Relaxed structures from a DFT study of Cd on In's site next to Si on In's site in InP (F-43m)

They can include metastable forms, forms that only their symmetry keeps from distorting, and reference structures, such as a clean host or a free molecule. Many lattices were held, and may come from another functional. Learned potentials proposed many of the starting structures, and made any amorphous part.

A supercell with the defect (1 Cd, 106 In, 108 P and 1 Si atoms), relaxed in r2SCAN:
216
Lattice="0 0 17.7201 0 17.7203 0 -17.7203 0 0" pbc="T T T"
In -5.894 0 0
In -0.004 5.896 0.004
In -14.769 8.86 0
In -11.809 11.81 0.005
In -8.853 14.762 0.006
In -2.934 14.786 0.026
P -10.38 1.466 1.434
P -13.295 4.393 1.432
P -16.235 13.349 1.431
P -1.434 16.262 1.433
P -16.252 1.459 1.479
P -4.418 1.474 1.476
P -7.39 4.423 1.471
P -1.477 4.418 1.477
P -16.243 7.379 1.474
P -10.342 7.379 1.472
P -4.428 7.383 1.473
P -13.295 10.342 1.475
P -7.385 10.334 1.476
P -1.469 10.347 1.469
P -10.337 13.291 1.479
P -4.433 13.287 1.471
P -7.383 16.247 1.475
P -13.302 16.25 1.487
In -8.882 0.001 2.93
In -17.698 2.942 2.944
In -11.822 2.95 2.945
In -5.901 2.945 2.946
In -14.766 5.882 2.932
In -2.948 5.9 2.948
In -14.775 11.849 2.921
In -0.026 14.787 2.934
In -2.922 17.691 2.921
In -14.781 0.029 2.958
In -8.86 5.903 2.951
In -17.717 8.865 2.951
In -11.82 8.861 2.952
In -5.903 8.857 2.953
In -8.861 11.813 2.956
In -2.952 11.817 2.952
In -11.817 14.769 2.951
In -5.903 14.769 2.954
P -13.281 1.478 4.441
P -7.394 1.471 4.417
P -1.476 1.474 4.418
P -16.243 4.435 4.435
P -10.342 4.426 4.424
P -4.43 4.427 4.43
P -13.297 7.373 4.419
P -7.385 7.381 4.428
P -1.473 7.384 4.428
P -10.342 10.337 4.431
P -4.429 10.337 4.429
P -16.234 10.351 4.415
P -13.293 13.293 4.427
P -7.384 13.292 4.432
P -1.471 13.288 4.432
P -16.246 16.242 4.422
P -10.339 16.245 4.426
P -4.427 16.25 4.427
In -11.81 0 5.909
In -5.909 0.001 5.908
In -0.001 0 5.894
In -2.946 2.945 5.9
In -14.768 2.955 5.904
In -8.858 2.952 5.9
In -17.718 5.909 5.911
In -11.815 5.909 5.904
In -5.906 5.906 5.905
In -14.767 8.864 5.902
In -8.861 8.861 5.903
In -2.953 8.857 5.903
In -17.716 11.811 5.905
In -11.819 11.815 5.908
In -5.907 11.814 5.906
In -14.774 14.773 5.898
In -8.864 14.769 5.906
In -2.954 14.769 5.903
P -16.246 1.477 7.379
P -10.336 1.478 7.386
P -4.417 1.471 7.393
P -13.292 4.431 7.384
P -7.382 4.427 7.382
P -1.471 4.423 7.389
P -16.235 7.377 7.395
P -10.339 7.385 7.383
P -4.429 7.381 7.385
P -13.298 10.348 7.393
P -7.385 10.338 7.385
P -1.476 10.334 7.385
P -16.24 13.292 7.384
P -10.344 13.295 7.389
P -4.432 13.292 7.384
P -13.29 16.241 7.38
P -7.396 16.248 7.396
P -1.476 16.247 7.383
In -14.768 0.001 8.845
In -8.88 0 8.879
In -2.931 0.002 8.881
In -17.714 2.947 8.869
In -11.811 2.961 8.856
In -5.9 2.952 8.858
In -14.768 5.885 8.881
In -8.857 5.908 8.856
In -2.951 5.902 8.86
In -17.718 8.858 8.862
In -11.819 8.862 8.861
In -5.903 8.861 8.86
In -14.766 11.837 8.879
In -8.862 11.819 8.862
In -2.957 11.813 8.86
In -11.821 14.771 8.864
In -5.907 14.77 8.864
In -0.007 14.762 8.853
P -13.292 1.475 10.326
P -7.386 1.478 10.335
P -10.336 4.433 10.336
P -4.424 4.426 10.342
P -13.293 7.381 10.34
P -7.384 7.385 10.339
P -1.473 7.379 10.342
P -16.24 10.338 10.338
P -10.341 10.341 10.341
P -4.431 10.337 10.342
P -7.389 13.295 10.344
P -1.479 13.291 10.337
P -16.242 16.247 10.329
P -4.427 16.245 10.339
P -1.434 1.466 10.38
P -16.23 4.387 10.38
P -13.299 13.33 10.377
P -10.372 16.249 10.372
In -11.844 0.027 11.843
In -5.91 0 11.81
In -2.945 2.949 11.821
In -8.856 2.961 11.81
In -17.715 5.899 11.817
In -11.812 5.908 11.812
In -5.905 5.908 11.815
In -14.767 8.858 11.817
In -8.861 8.862 11.819
In -2.953 8.861 11.82
In -11.817 11.819 11.816
In -5.908 11.815 11.818
In -0.006 11.81 11.808
In -8.864 14.771 11.821
In -2.952 14.769 11.816
In -14.745 2.902 11.861
In -14.794 14.806 11.852
In -17.68 17.692 11.862
P -10.327 1.475 13.292
P -4.441 1.478 13.281
P -13.294 4.434 13.293
P -7.385 4.431 13.292
P -1.432 4.393 13.295
P -16.244 7.384 13.291
P -10.34 7.381 13.293
P -4.419 7.373 13.297
P -13.289 10.336 13.289
P -7.393 10.348 13.298
P -1.475 10.342 13.295
P -16.242 13.281 13.289
P -10.377 13.329 13.298
P -4.427 13.293 13.293
P -7.38 16.241 13.29
P -1.487 16.251 13.301
P -16.089 1.319 13.45
P -13.423 16.394 13.423
In -11.862 2.902 14.744
In -17.655 14.831 14.747
In -8.845 0 14.768
In -2.959 0.028 14.78
In -17.708 2.896 14.813
In -5.904 2.955 14.767
In -14.773 5.91 14.772
In -8.881 5.885 14.768
In -2.932 5.881 14.766
In -11.817 8.858 14.767
In -5.902 8.863 14.767
In 0 8.86 14.768
In -14.766 11.806 14.767
In -8.88 11.837 14.766
In -2.921 11.849 14.775
In -11.852 14.805 14.793
In -5.899 14.772 14.773
Si -14.764 17.692 14.765
P -13.449 1.32 16.09
P -16.085 16.412 16.084
P -7.379 1.477 16.246
P -16.24 4.425 16.239
P -10.38 4.386 16.23
P -4.434 4.434 16.243
P -13.291 7.384 16.244
P -7.395 7.376 16.235
P -1.474 7.379 16.243
P -16.245 10.338 16.245
P -10.338 10.338 16.24
P -4.414 10.351 16.234
P -13.289 13.281 16.242
P -7.384 13.292 16.24
P -1.431 13.349 16.234
P -10.329 16.246 16.242
P -4.423 16.241 16.245
P -1.479 1.458 16.251
Cd -17.68 0.014 17.679
In -14.813 2.896 17.709
In -8.869 2.947 17.714
In -2.943 2.942 17.699
In -11.818 5.899 17.714
In -5.911 5.908 17.717
In -8.862 8.858 17.717
In -2.951 8.865 17.716
In -17.715 11.836 17.714
In -5.905 11.811 17.716
In -14.749 14.83 17.654
In -11.862 17.692 17.68
